Relaxed structures from a DFT study of Te on Ge's site at the 30° Shockley partial in Ge (Fd-3m)

They can include metastable forms and reference structures, such as a clean host or a free molecule. Learned potentials proposed many of the starting structures, and made any amorphous part.

The defect in the dipole's cell (Ge575Te), relaxed in r2SCAN:
576
Lattice="21.4749 -19.7064 0.976 20.3655 19.7064 -0.8394 0 0 16.0607" pbc="T T T"
Ge 12.511 9.426 -0.329
Ge 28.769 10.243 -0.294
Ge 17.222 6.143 -0.157
Ge 26.487 6.959 -0.185
Ge 26.467 9.408 -0.201
Ge 14.853 10.234 -0.212
Ge 14.881 12.704 -0.191
Ge 17.276 3.685 -0.085
Ge 24.234 3.681 -0.063
Ge 24.182 6.135 -0.129
Ge 19.543 6.956 -0.128
Ge 19.524 9.414 -0.148
Ge 21.844 10.232 -0.146
Ge 21.854 12.69 -0.121
Ge 17.221 13.514 -0.128
Ge 24.169 13.511 -0.149
Ge 17.288 15.975 -0.052
Ge 24.209 15.968 -0.085
Ge 21.932 2.856 -0.037
Ge 19.628 16.806 -0.031
Ge 19.737 -0.42 0.099
Ge 26.573 -0.439 0.149
Ge 15.197 0.404 0.079
Ge 22.035 0.4 0.085
Ge 28.819 0.386 0.118
Ge 19.883 -2.876 0.202
Ge 12.934 -0.432 0.155
Ge 24.545 -3.706 0.251
Ge 12.968 -2.903 0.285
Ge 26.858 -2.881 0.295
Ge 29.321 -6.953 0.443
Ge 10.745 -6.307 0.451
Ge 10.741 -3.9 0.453
Ge 31.643 -3.607 0.495
Ge 8.41 -7.031 0.574
Ge 31.656 -6.097 0.555
Ge 6.144 -2.895 0.693
Ge 34.021 -2.851 0.87
Ge 6.212 -0.41 0.866
Ge 3.959 0.428 0.96
Ge 41.306 -0.428 1.09
Ge 39.021 0.415 1.146
Ge 4.238 2.886 1.193
Ge 34.222 -0.399 1.31
Ge 6.605 3.687 1.278
Ge 6.649 6.154 1.369
Ge 34.552 3.766 1.476
Ge 34.578 6.203 1.522
Ge 8.997 6.94 1.586
Ge 32.253 2.972 1.703
Ge 29.947 6.99 1.651
Ge 29.94 9.435 1.678
Ge 11.346 10.266 1.654
Ge 9.604 -0.656 1.787
Ge 11.435 2.81 1.756
Ge 13.754 3.671 1.839
Ge 13.71 6.137 1.754
Ge 27.648 6.155 1.817
Ge 16.04 6.956 1.834
Ge 16.029 9.419 1.809
Ge 25.31 10.226 1.816
Ge 25.313 12.675 1.838
Ge 18.451 2.86 1.949
Ge 27.686 3.705 1.888
Ge 20.708 6.134 1.891
Ge 23.02 6.954 1.878
Ge 22.999 9.408 1.859
Ge 18.359 10.233 1.855
Ge 18.379 12.694 1.881
Ge 20.705 13.514 1.897
Ge 23.084 16.804 1.948
Ge 25.393 2.862 1.955
Ge 20.762 3.678 1.957
Ge 20.762 15.972 1.967
Ge 16.281 -0.421 2.142
Ge 23.17 -0.424 2.126
Ge 30.021 -0.399 2.108
Ge 11.749 0.382 2.134
Ge 18.579 0.405 2.106
Ge 25.44 0.407 2.118
Ge 18.774 -16.818 2.173
Ge 21.095 -15.986 2.157
Ge 21.14 -13.528 2.237
Ge 21.054 -3.697 2.223
Ge 16.417 -2.878 2.23
Ge 23.362 -2.877 2.236
Ge 16.521 -12.692 2.29
Ge 23.466 -12.709 2.259
Ge 16.52 -10.242 2.323
Ge 23.478 -10.248 2.296
Ge 18.831 -9.424 2.287
Ge 18.804 -6.97 2.281
Ge 25.791 -6.972 2.335
Ge 14.169 -6.17 2.341
Ge 21.115 -6.153 2.276
Ge 14.125 -3.715 2.291
Ge 28.068 -3.686 2.345
Ge 11.89 -9.469 2.443
Ge 25.807 -9.435 2.35
Ge 28.119 -6.15 2.422
Ge 9.583 -3.013 2.427
Ge 30.389 -2.825 2.435
Ge 32.198 0.62 2.352
Ge 30.491 -10.281 2.52
Ge 11.878 -7.028 2.47
Ge 32.839 -6.955 2.589
Ge 7.253 -6.218 2.599
Ge 7.278 -3.78 2.645
Ge 35.19 -6.168 2.781
Ge 7.585 0.374 2.793
Ge 35.238 -3.7 2.855
Ge 37.609 -2.9 2.934
Ge 2.852 -0.429 2.958
Ge 0.575 0.417 3.009
Ge 37.893 -0.44 3.138
Ge 35.631 0.4 3.211
Ge 7.805 2.823 3.267
Ge 35.702 2.882 3.419
Ge 33.421 7.01 3.549
Ge 10.176 6.08 3.63
Ge 10.174 3.583 3.689
Ge 31.085 3.878 3.667
Ge 31.084 6.286 3.673
Ge 12.511 6.937 3.735
Ge 12.515 9.421 3.69
Ge 28.78 10.239 3.714
Ge 26.491 6.974 3.83
Ge 26.47 9.422 3.816
Ge 14.853 10.236 3.803
Ge 14.878 12.706 3.823
Ge 14.946 2.855 3.893
Ge 28.855 2.887 3.885
Ge 17.268 3.678 3.935
Ge 17.215 6.138 3.861
Ge 24.186 6.141 3.887
Ge 19.538 6.954 3.889
Ge 19.524 9.413 3.867
Ge 21.844 10.232 3.87
Ge 21.861 12.691 3.893
Ge 17.218 13.513 3.89
Ge 24.18 13.512 3.864
Ge 24.232 15.97 3.925
Ge 21.934 2.862 3.981
Ge 24.236 3.687 3.954
Ge 17.279 15.973 3.963
Ge 19.617 16.805 3.986
Ge 19.756 -0.417 4.122
Ge 26.621 -0.414 4.131
Ge 15.071 0.402 4.131
Ge 22.039 0.408 4.12
Ge 28.891 0.42 4.092
Ge 22.231 -16.817 4.154
Ge 17.638 -15.98 4.201
Ge 24.568 -15.986 4.185
Ge 17.586 -3.699 4.239
Ge 19.886 -2.872 4.219
Ge 12.765 -0.457 4.234
Ge 17.672 -13.524 4.276
Ge 24.623 -13.525 4.27
Ge 19.987 -12.702 4.254
Ge 26.962 -12.714 4.342
Ge 19.992 -10.244 4.291
Ge 15.362 -9.425 4.34
Ge 22.311 -9.427 4.3
Ge 15.34 -6.975 4.338
Ge 22.288 -6.969 4.292
Ge 17.644 -6.152 4.289
Ge 24.609 -6.155 4.326
Ge 24.55 -3.696 4.266
Ge 12.97 -2.904 4.307
Ge 26.865 -2.864 4.314
Ge 13.063 -10.266 4.419
Ge 26.986 -10.244 4.372
Ge 29.325 -9.431 4.499
Ge 29.331 -6.947 4.455
Ge 10.697 -6.176 4.475
Ge 10.682 -3.713 4.486
Ge 31.679 -3.6 4.498
Ge 8.403 -7.021 4.587
Ge 31.671 -6.094 4.556
Ge 6.19 -2.928 4.699
Ge 6.412 -0.461 4.814
Ge 34.079 -2.862 4.863
Ge 4.115 0.407 4.924
Ge 32.307 0.629 4.932
Ge 41.263 -0.429 5.133
Ge 34.461 -0.424 5.197
Ge 38.988 0.416 5.185
Ge 4.263 2.877 5.196
Ge 6.622 3.68 5.272
Ge 34.588 3.779 5.446
Ge 6.66 6.151 5.373
Ge 34.593 6.215 5.526
Ge 32.292 2.994 5.564
Ge 9.004 6.941 5.596
Ge 29.934 7.04 5.706
Ge 29.933 9.469 5.717
Ge 11.346 10.274 5.667
Ge 11.403 2.792 5.787
Ge 13.699 6.126 5.777
Ge 27.65 6.162 5.832
Ge 16.026 9.415 5.823
Ge 25.309 10.225 5.836
Ge 13.735 3.654 5.862
Ge 27.693 3.709 5.885
Ge 20.709 6.138 5.907
Ge 16.032 6.949 5.851
Ge 23.021 6.956 5.894
Ge 22.998 9.409 5.875
Ge 18.358 10.229 5.871
Ge 18.383 12.69 5.893
Ge 25.307 12.673 5.863
Ge 20.71 13.513 5.908
Ge 30.273 -0.357 6.001
Ge 18.456 2.863 5.965
Ge 25.402 2.868 5.968
Ge 20.766 3.683 5.975
Ge 20.77 15.972 5.973
Ge 23.095 16.806 5.953
Ge 16.31 -0.421 6.117
Ge 23.213 -0.417 6.142
Ge 18.594 0.409 6.104
Ge 25.502 0.414 6.13
Ge 18.769 -16.817 6.187
Ge 21.091 -15.982 6.175
Ge 21.06 -3.691 6.24
Ge 16.421 -2.877 6.238
Ge 21.14 -13.523 6.253
Ge 16.533 -12.681 6.297
Ge 23.465 -12.699 6.276
Ge 16.526 -10.233 6.336
Ge 23.483 -10.238 6.312
Ge 18.837 -9.417 6.304
Ge 18.809 -6.963 6.3
Ge 25.805 -6.956 6.349
Ge 14.175 -6.167 6.35
Ge 21.121 -6.146 6.293
Ge 14.131 -3.714 6.313
Ge 23.37 -2.872 6.253
Ge 11.574 0.355 6.258
Ge 11.892 -9.461 6.43
Ge 25.814 -9.422 6.367
Ge 11.884 -7.026 6.434
Ge 28.138 -6.129 6.432
Ge 28.1 -3.657 6.355
Ge 30.437 -2.799 6.428
Ge 30.494 -10.278 6.535
Ge 32.838 -6.946 6.605
Ge 7.247 -6.227 6.624
Ge 9.549 -3.002 6.578
Ge 7.256 -3.79 6.697
Ge 35.19 -6.169 6.799
Ge 35.242 -3.703 6.878
Ge 2.921 -0.426 6.915
Ge 7.396 0.412 6.92
Ge 37.605 -2.895 6.954
Ge 0.642 0.418 6.974
Ge 37.827 -0.427 7.172
Ge 35.553 0.447 7.235
Ge 9.53 -0.65 7.256
Ge 7.767 2.846 7.302
Ge 35.681 2.914 7.426
Ge 31.133 3.762 7.616
Ge 33.431 7.022 7.554
Ge 10.154 3.592 7.711
Ge 10.166 6.088 7.65
Ge 31.124 6.207 7.657
Ge 12.51 9.432 7.707
Ge 28.767 10.253 7.74
Ge 12.503 6.945 7.753
Ge 26.49 6.96 7.849
Ge 26.468 9.41 7.833
Ge 14.854 10.234 7.818
Ge 14.883 12.703 7.835
Ge 14.96 2.854 7.906
Ge 28.867 2.903 7.886
Ge 17.274 3.688 7.949
Ge 17.22 6.145 7.876
Ge 24.184 6.138 7.904
Ge 19.542 6.96 7.906
Ge 19.524 9.417 7.885
Ge 21.843 10.234 7.887
Ge 21.853 12.692 7.913
Ge 17.225 13.512 7.9
Ge 24.168 13.513 7.884
Ge 24.208 15.97 7.948
Ge 29.075 0.457 8.023
Ge 21.94 2.859 7.995
Ge 24.242 3.685 7.97
Ge 17.294 15.973 7.97
Ge 19.634 16.806 7.995
Ge 19.748 -0.415 8.139
Ge 26.764 -0.4 8.106
Ge 15.188 0.405 8.117
Ge 22.05 0.404 8.132
Ge 22.248 -16.816 8.158
Ge 17.633 -15.977 8.215
Ge 24.583 -15.987 8.188
Ge 19.886 -2.87 8.235
Ge 12.927 -0.431 8.19
Ge 17.671 -13.519 8.29
Ge 24.631 -13.525 8.277
Ge 19.988 -12.698 8.27
Ge 19.998 -10.24 8.306
Ge 22.317 -9.42 8.316
Ge 22.3 -6.961 8.306
Ge 17.639 -6.146 8.305
Ge 24.623 -6.143 8.34
Ge 17.584 -3.691 8.255
Ge 24.57 -3.682 8.278
Ge 12.967 -2.902 8.317
Ge 26.893 -2.854 8.326
Ge 26.971 -12.718 8.351
Ge 13.051 -10.24 8.432
Ge 26.99 -10.245 8.385
Ge 15.361 -9.424 8.354
Ge 15.333 -6.974 8.354
Ge 29.327 -9.426 8.513
Ge 29.33 -6.94 8.473
Ge 10.745 -6.305 8.483
Ge 10.739 -3.899 8.486
Ge 31.67 -3.587 8.518
Ge 8.408 -7.024 8.608
Ge 31.667 -6.084 8.574
Ge 6.144 -2.897 8.726
Ge 34.062 -2.862 8.877
Ge 6.207 -0.411 8.901
Ge 3.952 0.428 8.995
Ge 41.343 -0.43 9.108
Ge 39.074 0.418 9.14
Ge 34.389 -0.413 9.206
Ge 4.238 2.887 9.224
Ge 6.606 3.689 9.309
Ge 6.65 6.158 9.4
Ge 34.586 3.788 9.472
Ge 34.598 6.223 9.537
Ge 32.267 3.074 9.635
Ge 8.997 6.946 9.616
Ge 29.951 7.015 9.683
Ge 29.94 9.452 9.716
Ge 11.343 10.285 9.687
Ge 9.598 -0.656 9.822
Ge 11.433 2.81 9.788
Ge 13.709 6.139 9.786
Ge 27.664 6.149 9.845
Ge 16.027 9.423 9.842
Ge 25.311 10.225 9.85
Ge 13.752 3.673 9.871
Ge 27.715 3.694 9.913
Ge 20.709 6.136 9.922
Ge 16.038 6.96 9.866
Ge 23.022 6.954 9.91
Ge 23 9.408 9.891
Ge 18.357 10.237 9.888
Ge 18.376 12.698 9.915
Ge 25.312 12.675 9.872
Ge 20.702 13.517 9.93
Ge 32.343 0.683 9.951
Ge 18.454 2.861 9.98
Ge 25.42 2.864 9.976
Ge 20.766 3.68 9.988
Ge 20.758 15.975 10
Ge 23.08 16.806 9.981
Ge 23.274 -0.414 10.13
Ge 30.129 -0.36 10.125
Ge 18.579 0.407 10.136
Ge 25.585 0.412 10.115
Ge 18.787 -16.816 10.187
Ge 21.104 -15.982 10.182
Ge 16.281 -0.421 10.173
Ge 11.744 0.383 10.168
Ge 21.146 -13.523 10.265
Ge 16.538 -12.676 10.314
Ge 23.472 -12.703 10.288
Ge 16.53 -10.229 10.349
Ge 23.485 -10.24 10.326
Ge 18.841 -9.413 10.316
Ge 18.815 -6.96 10.309
Ge 21.128 -6.142 10.304
Ge 14.126 -3.712 10.322
Ge 21.07 -3.686 10.25
Ge 16.418 -2.877 10.26
Ge 23.384 -2.869 10.265
Ge 25.815 -9.423 10.38
Ge 25.805 -6.957 10.366
Ge 14.171 -6.167 10.372
Ge 28.096 -3.659 10.378
Ge 11.894 -9.462 10.474
Ge 11.881 -7.024 10.503
Ge 28.136 -6.129 10.454
Ge 9.581 -3.014 10.46
Ge 30.425 -2.798 10.46
Ge 30.491 -10.272 10.553
Ge 32.834 -6.928 10.629
Ge 7.254 -6.221 10.636
Ge 7.277 -3.782 10.68
Ge 35.195 -6.168 10.808
Ge 7.579 0.374 10.827
Ge 35.251 -3.703 10.883
Ge 37.623 -2.899 10.96
Ge 2.841 -0.427 10.998
Ge 37.966 -0.442 11.131
Ge 0.56 0.417 11.051
Ge 35.724 0.417 11.15
Ge 7.803 2.823 11.299
Ge 35.717 2.891 11.422
Ge 31.074 3.867 11.644
Ge 33.435 7.005 11.571
Ge 10.172 3.585 11.72
Ge 10.175 6.083 11.66
Ge 31.097 6.283 11.694
Ge 12.511 9.429 11.72
Ge 12.508 6.942 11.764
Ge 26.474 9.414 11.846
Ge 14.85 10.242 11.836
Ge 28.785 10.232 11.757
Ge 14.947 2.854 11.922
Ge 28.86 2.858 11.926
Ge 17.215 6.139 11.891
Ge 24.193 6.135 11.915
Ge 19.538 6.955 11.92
Ge 26.5 6.963 11.859
Ge 19.523 9.414 11.898
Ge 21.843 10.233 11.901
Ge 14.872 12.714 11.86
Ge 21.86 12.692 11.925
Ge 17.213 13.518 11.925
Ge 24.178 13.513 11.896
Ge 21.946 2.859 12.004
Ge 17.268 3.678 11.964
Ge 24.249 3.68 11.979
Ge 17.272 15.98 12.002
Ge 24.229 15.972 11.958
Ge 19.61 16.808 12.021
Ge 19.787 -0.416 12.131
Ge 22.083 0.405 12.116
Ge 22.227 -16.817 12.185
Ge 17.654 -15.977 12.219
Ge 24.566 -15.985 12.216
Ge 19.893 -2.871 12.245
Ge 26.731 -0.394 12.171
Ge 15.07 0.401 12.159
Ge 29.043 0.403 12.229
Ge 17.679 -13.52 12.3
Ge 24.623 -13.523 12.3
Ge 19.993 -12.699 12.283
Ge 19.996 -10.24 12.32
Ge 22.316 -9.422 12.33
Ge 22.296 -6.963 12.321
Ge 17.648 -6.151 12.318
Ge 17.591 -3.697 12.267
Ge 24.569 -3.687 12.295
Ge 12.969 -2.905 12.338
Ge 26.885 -2.85 12.35
Ge 12.764 -0.457 12.264
Ge 26.962 -12.71 12.372
Ge 13.068 -10.268 12.448
Ge 26.987 -10.239 12.403
Ge 15.367 -9.424 12.369
Ge 15.343 -6.974 12.367
Ge 24.618 -6.148 12.358
Ge 29.326 -9.419 12.53
Ge 29.332 -6.931 12.495
Ge 10.698 -6.178 12.508
Ge 10.683 -3.715 12.517
Ge 8.406 -7.027 12.625
Ge 31.667 -6.051 12.6
Ge 31.643 -3.54 12.578
Ge 6.187 -2.927 12.732
Te 32.403 0.574 12.662
Ge 6.406 -0.46 12.848
Ge 34.083 -2.882 12.896
Ge 4.106 0.408 12.961
Ge 34.717 -0.482 13.185
Ge 41.233 -0.426 13.182
Ge 38.945 0.415 13.241
Ge 4.259 2.878 13.228
Ge 6.619 3.681 13.304
Ge 6.658 6.152 13.404
Ge 34.64 3.776 13.473
Ge 32.312 3.102 13.58
Ge 34.597 6.217 13.557
Ge 9.002 6.943 13.626
Ge 29.948 6.994 13.749
Ge 11.342 10.278 13.697
Ge 11.403 2.792 13.817
Ge 13.699 6.126 13.804
Ge 29.942 9.437 13.755
Ge 13.735 3.654 13.889
Ge 27.694 3.693 13.927
Ge 20.711 6.135 13.933
Ge 27.652 6.146 13.864
Ge 16.031 6.95 13.88
Ge 23.024 6.951 13.92
Ge 16.025 9.416 13.853
Ge 22.999 9.405 13.903
Ge 18.356 10.23 13.901
Ge 25.309 10.222 13.863
Ge 18.38 12.692 13.925
Ge 25.307 12.67 13.891
Ge 20.706 13.515 13.94
Ge 18.459 2.861 13.99
Ge 25.401 2.859 14.001
Ge 20.769 3.679 13.998
Ge 20.765 15.974 14.006
Ge 23.09 16.807 13.985
Ge 16.32 -0.423 14.136
Ge 18.608 0.406 14.116
Ge 25.506 0.403 14.142
Ge 18.757 -16.819 14.219
Ge 21.083 -15.987 14.208
Ge 23.216 -0.422 14.154
Ge 21.133 -13.528 14.285
Ge 16.541 -12.685 14.327
Ge 23.459 -12.706 14.307
Ge 23.476 -10.246 14.342
Ge 18.838 -9.42 14.334
Ge 18.808 -6.966 14.329
Ge 21.12 -6.149 14.322
Ge 14.132 -3.718 14.342
Ge 21.061 -3.693 14.267
Ge 16.423 -2.88 14.266
Ge 23.371 -2.876 14.279
Ge 11.577 0.356 14.288
Ge 16.526 -10.235 14.366
Ge 25.805 -9.431 14.398
Ge 25.797 -6.968 14.382
Ge 14.175 -6.173 14.38
Ge 28.1 -3.664 14.389
Ge 30.293 -0.263 14.387
Ge 11.893 -9.473 14.461
Ge 11.884 -7.035 14.465
Ge 28.122 -6.134 14.472
Ge 30.395 -2.737 14.526
Ge 30.491 -10.276 14.565
Ge 32.829 -6.939 14.641
Ge 9.55 -3.002 14.607
Ge 7.247 -6.227 14.656
Ge 7.256 -3.79 14.727
Ge 35.18 -6.163 14.84
Ge 35.23 -3.694 14.935
Ge 7.401 0.413 14.948
Ge 37.59 -2.892 14.998
Ge 2.905 -0.425 14.951
Ge 0.62 0.417 15.018
Ge 37.753 -0.42 15.244
Ge 9.534 -0.65 15.282
Ge 7.768 2.847 15.331
Ge 35.45 0.463 15.377
Ge 35.669 2.924 15.492
Ge 33.416 6.987 15.592
Ge 10.155 3.592 15.741
Ge 31.107 3.621 15.717
Ge 10.166 6.087 15.679
Ge 31.124 6.112 15.701
Ge 12.504 6.942 15.78
Ge 28.802 2.833 15.947
Ge 14.962 2.853 15.933
Ge 22.239 -16.818 16.193
Ge 24.576 -15.989 16.22
Ge 17.629 -15.982 16.254
Ge 17.663 -13.524 16.327
Ge 24.626 -13.529 16.308
Ge 19.981 -12.706 16.303
Ge 19.99 -10.248 16.338
Ge 22.309 -9.432 16.347
Ge 22.286 -6.975 16.338
Ge 17.633 -6.155 16.335
Ge 17.58 -3.698 16.285
Ge 26.966 -12.723 16.382
Ge 26.984 -10.252 16.415
Ge 15.353 -9.44 16.386
Ge 15.327 -6.986 16.385
Ge 24.605 -6.162 16.372
Ge 13.041 -10.265 16.464
Ge 29.32 -9.435 16.545
